First-principles data

Within DFT-PBEsol, La2Ru3Fe (R-3m) is found to have a mass density of 9.888 g/cc, an average distance from each atom to its closest neighbor of 2.753 Å, an a of 5.451 Å, a c lattice constant of 12.47 Å and a Fe-site bond length averaged over the 6 nearest neighbours of 2.607 Å.
Within DFT (r2SCAN), Na4BrF3 (Pm-3m) is found to have a mass density of 2.830 g/cc, an average distance from each atom to its closest neighbor of 2.560 Å, an a of 5.121 Å, a mean separation ⟨d⟩ between fluorine and its 6 closest neighbors of 2.560 Å and a mean separation ⟨d⟩ between bromine and its 6 closest neighbors of 2.560 Å.
Sr2LuAsO6 (C2/m) was studied in DFT (r2SCAN), where its mass density equals 6.863 g/cc, its average distance from each atom to its closest neighbor equals 2.023 Å, its a equals 9.732 Å, its lattice parameter b equals 5.619 Å, its c lattice constant equals 5.651 Å and its angle between the a and c axes of the conventional cell equals 125.3 °.
Hf2TiSe6 (R-3) was studied in r2SCAN+D3(BJ), where its mass density equals 6.721 g/cc, its average distance from each atom to its closest neighbor equals 2.595 Å, its a equals 6.387 Å, its c lattice constant equals 18.44 Å and its Ti-site bond length averaged over the 6 nearest neighbours equals 2.578 Å.